Calculated properties

* the aqueous cleavage of the Si-N bond of SiF3-NHSiH3 (a cluster model of silicon nitride) by HF, no further explicit waters, etchant at 1 mol/L, associative path: PBE0-D3(BJ)/SMD//B3LYP-D4 (remark: this method missed its lab check; the change with temperature is unreliable; ωB97M-V's Si-N barriers are far below those from measured etch rates) decadic logarithm of the Eyring–Polanyi rate per bond in s⁻¹ at 80 °C with etchant at 1 mol dm⁻³ 0.2
* HF2⁻-induced cleavage of the Si-C bond of Si(OH)3-CH2F in water (cluster model of an as-deposited or plasma-treated low-k film), 3 additional explicit H₂O, etchant at 1 mol L⁻¹, associative reaction path: DLPNO-CCSD(T)/CBS//B3LYP-D4 plus ωB97M-V/SMD solvation (remark: this method missed its lab check; the change with temperature is unreliable; B3LYP-D4 and ωB97M-V disagree, so the saddle may be misplaced) decadic logarithm of the Eyring–Polanyi rate per bond in s⁻¹ at 80 °C with etchant at 1 mol dm⁻³ -8.5
* Ge–H bond of GeH2(SiH3)–H, a SiGe cluster model, cleaved by OH⁻ with N(CH3)4⁺ in water, 3 more waters included explicitly, 1 mol dm⁻³ etchant with its components already associated, proceeds directly with no adduct: r²SCAN-D4/SMD//B3LYP-D4 (remark: this method missed its lab check; the change with temperature is unreliable; rough, as its top isn't a saddle; ωB97M-V's barriers for Ge and SiGe are far above those from measured etch rates) log10 of the Eyring rate constant per bond (s⁻¹) at 80 °C and 1 M preassociated etchant -6.4
* aqueous-phase reaction of HF plus H3PO4 with the low-k SiCOH model cluster Si(OSiH3)(CH3)2–OSiH3 that breaks the Si–O bond, explicit solvation by 3 extra waters, 1 molar etchant in preassociated form, associative channel: LC-ωPBE-D3(BJ)/SMD//B3LYP-D4 (remark: this method missed its lab check; the change with temperature is unreliable) log10 of the Eyring rate constant per bond (s⁻¹) at 80 °C and 1 M preassociated etchant -1.2, log10 of the Eyring rate constant per bond (s⁻¹) at 160 °C and 1 M preassociated etchant -0.5
* the aqueous cleavage of the Si-N bond of SiF3-N(SiH3)2 (a cluster model of silicon nitride) by acid hydrolysis with H3O⁺, no further explicit waters, etchant at 1 mol/L, associative path: ωB97M-V/C-PCM//B3LYP-D4 (remark: this method missed its lab check; the change with temperature is unreliable; with so few waters the barrier may be far off; ωB97M-V's Si-N barriers are far below those from measured etch rates) decadic logarithm of the Eyring–Polanyi rate per bond in s⁻¹ at 80 °C with etchant at 1 mol dm⁻³ -0.8, decadic logarithm of the Eyring–Polanyi rate per bond in s⁻¹ at 160 °C with etchant at 1 mol dm⁻³ 0.5
* aqueous oxidation of the Si-H bond of SiH2(GeH3)-H (a SiGe cluster model) by H2O2 with HF, 1 mol dm⁻³ preassociated etchant, 3 further water molecules treated explicitly, oxidation in more than one elementary step: PBE0-D3(BJ)/SMD//B3LYP-D4 (remark: this method missed its lab check; the change with temperature is unreliable) log10 of the Eyring rate constant per bond (s⁻¹) at 80 °C and 1 M preassociated etchant -7.0
* the aqueous cleavage of the Ga-P bond of Ga(OH)2(H2O)-PH2 (a cluster model of GaP) by H3PO4, 3 further explicit waters, etchant at 1 mol/L, a path on which the metal first binds the new group: PBE0-D3(BJ)/SMD//B3LYP-D4 (remark: this method missed its lab check; the metal has fewer neighbors than in many solids, so may react far more easily than its film; the metal may hold too few waters; ωB97M-V's barriers on metals are below measured ones) decadic logarithm of the Eyring–Polanyi rate per bond in s⁻¹ at 25 °C with etchant at 1 mol dm⁻³ 1.9
* Si–N bond scission by aqueous HF/HCl in the SiN_x model cluster Si(NH2)(OH)2-NH2, explicit solvation by 3 extra waters, 1 molar etchant in preassociated form, associative channel: LC-ωPBE-D3(BJ)/SMD//B3LYP-D4 (remark: this method missed its lab check; the change with temperature is unreliable; ωB97M-V's Si-N barriers are far below those from measured etch rates) log10 of the Eyring rate constant per bond (s⁻¹) at 80 °C and 1 M preassociated etchant 6.3
* breaking of the Si-N bond by H2F3⁻(aq) in SiN_x modeled as the cluster Si(OH)3-NHSi(OH)3, 3 additional explicit H₂O, etchant at 1 mol L⁻¹, associative reaction path: PBE0-D3(BJ)/SMD//B3LYP-D4 (remark: this method missed its lab check; the change with temperature is unreliable; ωB97M-V's Si-N barriers are far below those from measured etch rates) decadic logarithm of the Eyring–Polanyi rate per bond in s⁻¹ at 80 °C with etchant at 1 mol dm⁻³ 5.1
* aqueous-phase Si–N bond cleavage by H2O, aided by NH3, in the SiO_xN_y model cluster Si(OSiH3)3-NHSiH3, 3 additional explicit H₂O, etchant at 1 mol L⁻¹, associative reaction path: ωB97M-V/C-PCM//B3LYP-D4 (remark: this method missed its lab check; the change with temperature is unreliable; ωB97M-V's Si-N barriers are far below those from measured etch rates) decadic logarithm of the Eyring–Polanyi rate per bond in s⁻¹ at 80 °C with etchant at 1 mol dm⁻³ 1.0
* aqueous oxidation of the Si-Si bond of SiH2(NH2)-SiH3 (a cluster model of silicon-rich nitride) by H2O2, multistep oxidation in 1 M etchant with 3 extra explicit solvent waters: r²SCAN-D4/SMD//B3LYP-D4 (remark: this method missed its lab check; the change with temperature is unreliable; probably overstates the barrier, as another protonated group would leave first) decadic logarithm of the Eyring–Polanyi rate per bond in s⁻¹ at 80 °C with etchant at 1 mol dm⁻³ 3.5
* the aqueous cleavage of the Hf-O bond of Hf(OH)F2-OHf(OH)3 (a cluster model of HfO2) by HCl, 3 further explicit waters, etchant at 1 mol/L, its parts already together, a path on which the metal first binds the new group: PBE0-D3(BJ)/SMD//B3LYP-D4 (remark: this method missed its lab check; the change with temperature is unreliable; the metal has fewer neighbors than in many solids, so may react far more easily than its film; the metal may hold too few waters; ωB97M-V's barriers on metals are below measured ones; forms with a further bridge, which can be much lower, were left out) log10 of the Eyring rate constant per bond (s⁻¹) at 80 °C and 1 M preassociated etchant 3.8
* Si–O bond scission in Si(CH3)F2-OSiH3, a molecular model of low-k organosilicate glass, via acidic hydrolysis with H3O⁺ in water, 3 additional explicit H₂O, etchant at 1 mol L⁻¹, associative reaction path: r²SCAN-D4/SMD//B3LYP-D4 (remark: this method missed its lab check; the change with temperature is unreliable; probably too high, as the hydronium must stay beside the bond) decadic logarithm of the Eyring–Polanyi rate per bond in s⁻¹ at 80 °C with etchant at 1 mol dm⁻³ -2.1, decadic logarithm of the Eyring–Polanyi rate per bond in s⁻¹ at 160 °C with etchant at 1 mol dm⁻³ -1.3
* aqueous-phase reaction of F⁻ with the gallium silicate model cluster Si(OH)3–OGa(OH)2(H2O) that breaks the Si–O bond, 3 additional explicit H₂O, etchant at 1 mol L⁻¹, associative reaction path: LC-ωPBE-D3(BJ)/SMD//B3LYP-D4 (remark: this method missed its lab check; the change with temperature is unreliable; a lower path may exist; the metal has fewer neighbors than in many solids, so may react far more easily than its film; the metal may hold too few waters; forms with a further bridge, which can be much lower, were left out) decadic logarithm of the Eyring–Polanyi rate per bond in s⁻¹ at 80 °C with etchant at 1 mol dm⁻³ 2.5
* Si-H bond cleavage of cluster SiH(CH3)2-H (H-rich SiC or SiCO model) by OH⁻(aq), 3 additional explicit H₂O, etchant at 1 mol L⁻¹, associative reaction path: LC-ωPBE-D3(BJ)/SMD//B3LYP-D4 (remark: this method missed its lab check; the change with temperature is unreliable) decadic logarithm of the Eyring–Polanyi rate per bond in s⁻¹ at 80 °C with etchant at 1 mol dm⁻³ -0.9
* the aqueous cleavage of the Si-O bond of Si(NH2)3-OSiH3 (a cluster model of silicon oxynitride) by H3PO4 with H3O⁺, 3 further explicit waters, etchant at 1 mol/L, its parts already together, associative path: ωB97M-V/C-PCM//B3LYP-D4 (remark: this method missed its lab check; the change with temperature is unreliable; probably overstates the barrier, as another protonated group would leave first) log10 of the Eyring rate constant per bond (s⁻¹) at 80 °C and 1 M preassociated etchant 0.2, log10 of the Eyring rate constant per bond (s⁻¹) at 160 °C and 1 M preassociated etchant 2.5
* the aqueous cleavage of the In-O bond of InF2(H2O)-OIn(OH)2(H2O) (a cluster model of In2O3) by HF with H3O⁺, 3 further explicit waters, etchant at 1 mol/L, its parts already together, a path on which the metal first binds the new group: ωB97M-V/C-PCM//B3LYP-D4 (remark: this method missed its lab check; the change with temperature is unreliable; the metal has fewer neighbors than in many solids, so may react far more easily than its film; the metal may hold too few waters; ωB97M-V's barriers on metals are below measured ones; forms with a further bridge, which can be much lower, were left out) log10 of the Eyring rate constant per bond (s⁻¹) at 80 °C and 1 M preassociated etchant 6.9
* wet-etch step hydrolysing the Si-H bond of SiH(GeH3)2-H (SiGe cluster model) with water and assisting NH3, 3 additional explicit H₂O, etchant at 1 mol L⁻¹, associative reaction path: ωB97M-V/C-PCM//B3LYP-D4 (remark: this method missed its lab check; the change with temperature is unreliable; rough, as its top isn't a saddle) decadic logarithm of the Eyring–Polanyi rate per bond in s⁻¹ at 80 °C with etchant at 1 mol dm⁻³ -4.9
* the aqueous cleavage of the B-O bond of B(OH)2-OPO(OH)2 (a cluster model of borophosphosilicate glass) by H3PO4, 3 further explicit waters, etchant at 1 mol/L, associative path: r²SCAN-D4/SMD//B3LYP-D4 (remark: this method missed its lab check; the change with temperature is unreliable; a lower path may exist) decadic logarithm of the Eyring–Polanyi rate per bond in s⁻¹ at 80 °C with etchant at 1 mol dm⁻³ 9.7, decadic logarithm of the Eyring–Polanyi rate per bond in s⁻¹ at 160 °C with etchant at 1 mol dm⁻³ 8.7
* aqueous GeH2(SiH3)-SiH3 + OH⁻ reaction (Ge–Si cleavage, SiGe cluster model), adduct-free direct pathway, 1 M etchant, 6 added explicit waters: LC-ωPBE-D3(BJ)/SMD//B3LYP-D4 (remark: this method missed its lab check; the change with temperature is unreliable; ωB97M-V's barriers for Ge and SiGe are far above those from measured etch rates) decadic logarithm of the Eyring–Polanyi rate per bond in s⁻¹ at 80 °C with etchant at 1 mol dm⁻³ -7.8
* scission of the Sn-O bond of Sn(OH)3-OIn(OH)2(H2O) by H3PO4 in aqueous medium, with Sn(OH)3-OIn(OH)2(H2O) a cluster model of an oxide of In, Ga, Zn or Sn such as IGZO or ITO, microsolvated by 3 extra waters, 1 mol/L etchant, metal binds the entering ligand first: PBE0-D3(BJ)/SMD//B3LYP-D4 (remark: this method missed its lab check; the change with temperature is unreliable; the metal has fewer neighbors than in many solids, so may react far more easily than its film; the metal may hold too few waters; ωB97M-V's barriers on metals are below measured ones; forms with a further bridge, which can be much lower, were left out) decadic logarithm of the Eyring–Polanyi rate per bond in s⁻¹ at 80 °C with etchant at 1 mol dm⁻³ 3.8
* F⁻-induced Si–Ge bond scission in the SiGe model cluster SiH2(GeH3)-GeH3 in water, A-type (associative) path, +1 explicit H2O, 1 M etchant: PBE0-D3(BJ)/SMD//B3LYP-D4 (remark: this method missed its lab check; the change with temperature is unreliable; with so few waters the barrier may be far off; ωB97M-V's barriers for Ge and SiGe are far above those from measured etch rates) decadic logarithm of the Eyring–Polanyi rate per bond in s⁻¹ at 80 °C with etchant at 1 mol dm⁻³ 4.5
* Sn-O bond-breaking step in wet etching of SnO2 (modeled by the Sn(OH)3-OSn(OH)3 cluster) by liquid water, hydrolyzed in pure water, 6 more waters included explicitly: PBE0-D3(BJ)/SMD//B3LYP-D4 (remark: this method missed its lab check; the change with temperature is unreliable; a structure keeps a stray imaginary mode; the metal has fewer neighbors than in many solids, so may react far more easily than its film; the metal may hold too few waters; ωB97M-V's barriers on metals are below measured ones; forms with a further bridge, which can be much lower, were left out) decadic logarithm of the Eyring–Polanyi rate per bond in s⁻¹ at 80 °C in neat water 5.1, decadic logarithm of the Eyring–Polanyi rate per bond in s⁻¹ at 160 °C in neat water 6.4
* the aqueous oxidation of the Si-P bond of SiH2(OH)-PH2 (a cluster model of phosphorus-doped silicon) by ClO⁻, 3 further explicit waters, etchant at 1 mol/L, multistep oxidation: ωB97M-V/C-PCM//B3LYP-D4 (remark: this method missed its lab check; the change with temperature is unreliable; only the oxidant's O transfer was searched, and its Cl transfer may be much faster) decadic logarithm of the Eyring–Polanyi rate per bond in s⁻¹ at 80 °C with etchant at 1 mol dm⁻³ 5.2
* Si-Si bond of the silicon native-oxide cluster model SiH(OSiH3)(SiH3)-SiH3 undergoing oxidation by H2O2 plus HCl in aqueous solution, one-step oxidation by 1 molar preassociated etchant with 3 added explicit waters: PBE0-D3(BJ)/SMD//B3LYP-D4 (remark: this method missed its lab check; the change with temperature is unreliable) log10 of the Eyring rate constant per bond (s⁻¹) at 80 °C and 1 M preassociated etchant -4.5
* aqueous-phase scission of the silicon–germanium bond in Si(GeH3)(OH)2-GeH3 (a molecular model for SiGe) by HF, 2 additional explicit H₂O, etchant at 1 mol L⁻¹, associative reaction path: r²SCAN-D4/SMD//B3LYP-D4 (remark: this method missed its lab check; the change with temperature is unreliable; ωB97M-V's barriers for Ge and SiGe are far above those from measured etch rates) decadic logarithm of the Eyring–Polanyi rate per bond in s⁻¹ at 80 °C with etchant at 1 mol dm⁻³ 2.9
* Zr-O bond-breaking reaction in aqueous etching of Zr silicate by the F⁻ ion (cluster model Zr(OH)3-OSi(OH)3), microsolvated by 3 extra waters, 1 mol/L etchant, metal binds the entering ligand first: ωB97M-V/C-PCM//B3LYP-D4 (remark: this method missed its lab check; the metal has fewer neighbors than in many solids, so may react far more easily than its film; the metal may hold too few waters; ωB97M-V's barriers on metals are below measured ones; forms with a further bridge, which can be much lower, were left out) decadic logarithm of the Eyring–Polanyi rate per bond in s⁻¹ at 25 °C with etchant at 1 mol dm⁻³ 3.1
* Ti(OH)3–OTi(OH)3 + H3O⁺(aq) (Ti–O acid hydrolysis, TiO2 cluster model), 6 extra explicit H2O, [etchant] = 1 M, hydrolysis pathway: ωB97M-V/C-PCM//B3LYP-D4 (remark: this method missed its lab check; the change with temperature is unreliable; the metal has fewer neighbors than in many solids, so may react far more easily than its film; the metal may hold too few waters; ωB97M-V's barriers on metals are below measured ones; forms with a further bridge, which can be much lower, were left out) decadic logarithm of the Eyring–Polanyi rate per bond in s⁻¹ at 80 °C with etchant at 1 mol dm⁻³ 4.7, decadic logarithm of the Eyring–Polanyi rate per bond in s⁻¹ at 160 °C with etchant at 1 mol dm⁻³ 6.2
* the aqueous cleavage of the Ga-N bond of Ga(NH2)2(NH3)-NHGa(NH2)2(NH3) (a cluster model of GaN) by H3PO4, 3 further explicit waters, etchant at 1 mol/L, a path on which the metal first binds the new group: r²SCAN-D4/SMD//B3LYP-D4 (remark: this method missed its lab check; the change with temperature is unreliable; the metal has fewer neighbors than in many solids, so may react far more easily than its film; the metal may hold too few waters; ωB97M-V's barriers on metals are below measured ones; forms with a further bridge, which can be much lower, were left out) decadic logarithm of the Eyring–Polanyi rate per bond in s⁻¹ at 80 °C with etchant at 1 mol dm⁻³ 6.6, decadic logarithm of the Eyring–Polanyi rate per bond in s⁻¹ at 160 °C with etchant at 1 mol dm⁻³ 7.8
* NbO(OH)2-NHNbO(OH)2 + H2O reaction (aq, Nb–N cleavage, cluster model of oxidized Nb nitride surface), hydrolyzed in pure water, 3 more waters included explicitly: ωB97M-V/C-PCM//B3LYP-D4 (remark: this method missed its lab check; the change with temperature is unreliable; the metal has fewer neighbors than in many solids, so may react far more easily than its film; the metal may hold too few waters; ωB97M-V's barriers on metals are below measured ones; forms with a further bridge, which can be much lower, were left out) decadic logarithm of the Eyring–Polanyi rate per bond in s⁻¹ at 80 °C in neat water 8.3, decadic logarithm of the Eyring–Polanyi rate per bond in s⁻¹ at 160 °C in neat water 9.3
* the aqueous cleavage of the Al-N bond of AlCl2(H2O)-NHAl(OH)2(H2O) (a cluster model of AlN) by water, 3 further explicit waters, in pure water, hydrolysis: r²SCAN-D4/SMD//B3LYP-D4 (remark: this method missed its lab check; the change with temperature is unreliable; the metal has fewer neighbors than in many solids, so may react far more easily than its film; the metal may hold too few waters; ωB97M-V's barriers on metals are below measured ones; forms with a further bridge, which can be much lower, were left out) decadic logarithm of the Eyring–Polanyi rate per bond in s⁻¹ at 80 °C in neat water 4.3, decadic logarithm of the Eyring–Polanyi rate per bond in s⁻¹ at 160 °C in neat water 6.0
* Ge-O bond-breaking step in wet etching of SiGe (modeled by the Ge(SiH3)3-OH cluster) by liquid water, 3 additional explicit water molecules, pure water, direct pathway without an adduct: LC-ωPBE-D3(BJ)/SMD//B3LYP-D4 (remark: this method missed its lab check; the change with temperature is unreliable) decadic logarithm of the Eyring–Polanyi rate per bond in s⁻¹ at 80 °C in neat water -4.6, decadic logarithm of the Eyring–Polanyi rate per bond in s⁻¹ at 160 °C in neat water -2.9